First-principles data

NaInO2 (space group R-3m) by DFT-LDA -> volume 11.9 Å³/atom
NaLi3Cl3Br (space group Pm-3m) by DFT-LDA (remark: doubtful: it includes the strain energy of another functional's geometry) -> energy of formation -1.92 eV/atom
AgHf₂Ti (space group #123) by HSE06 hybrid DFT -> elastic constant C13 92.73 GPa, elastic constant C33 160.1 GPa, elastic constant C44 73.52 GPa, Poisson's ratio (Hill average) 0.279, longitudinal speed of sound in a polycrystal 4.210 km/s, transverse speed of sound in a polycrystal 2.332 km/s
BaCaIr₂N₂ (space group #115) by DFT (PBEsol) -> density of states within about 0.2 eV of the Fermi level 0.321 states/eV per atom, shear modulus (Hill average) 54.96 GPa, Young's modulus (Hill average) 143.2 GPa, elastic constant C11 392.3 GPa, elastic constant C12 56.80 GPa, elastic constant C13 57.33 GPa